| Formula | Symmetry | System | Theory | Remark | EA [eV] | experimental value |
|---|---|---|---|---|---|---|
| (111)-oriented cubic Rb₂PdI₆ surface | - | 6.4 Å film | DFT-r2SCAN | - | 5.18 | - |
| (100)-oriented Mg₅STe₄ surface | I-4m2, #119 | 6.7 Å film | mBEEF | doubtful: the cells may differ in a second way, such as a distortion that only some of them made, so their differences needn't come from the stated change | 3.15 | - |
| InP | P42/mnm | (100) surface, 10.8 Å film | r²SCAN+D3(BJ)-ATM | - | 3.94 | InP (F-43m): electron affinity 4.3 eV ((100) face, cleaned and annealed surface, UV photoemission) |
| AuAlClBr3 | P1 | sheet, 2 layers | TASK | doubtful | 3.36 | - |
| delafossite CuAlO2 | R-3m | (11-20) surface, 7.1 Å film | r²SCAN+D3(BJ) | - | 2.73 | - |
| (100)-oriented Ag₂CdGeS₄ surface | I-42m, #121 | 5.6 Å film | HSE12 | - | 4.21 | - |
| Li2CeN2 | P-3m1 | (10-11) surface, 8.0 Å film | DFT-r2SCAN | - | 1.84 | - |
| (11-20)-oriented Cs₂Rb₂HgBi₂ surface | R-3m, #166 | 9.5 Å film | DFT-PBEsol | - | 2.50 | - |
| Hf₂TiS₅Se | Cm, #8 | ultrathin sheet, 1 layer | r²SCAN+rVV10 | - | 5.54 | - |
| (11-20)-oriented Cd₄ZnSe₅ surface | R3m, #160 | 4.2 Å film | DFT-PBEsol | - | 3.79 | - |
| LaPtI | P-3m1, #164 | ultrathin sheet, 2 layers | r²SCAN+rVV10 | - | 3.94 | - |
| (100)-oriented KSnBr₃ surface | Cmcm, #63 | 8.6 Å film | DFT-HSE06 | - | 2.49 | - |
| MgZnO2 | Pmc21 | (010) surface, 11.2 Å film | DFT-r2SCAN | - | 3.02 | - |
| (100)-oriented BaAgSF surface | P4/nmm, #129 | 12.6 Å film | DFT-HSE06 | - | 2.14 | - |
| MoSSe | - | sheet | MVS | doubtful | 4.79 | - |
| BaCaAsF | - | (101) film, about 8 Å thick (on the ordered crystal's own axes), with Zn for the outermost Ca | DFT-r2SCAN | - | 2.87 | - |